DFT results

crystal	space group	system	functional	mean isomer shift δ with respect to metallic ruthenium [mm/s]
orthorhombic Al5Ru6Sc	Immm, no. 71	99Ru Mössbauer spectrum	r2SCAN	-0.36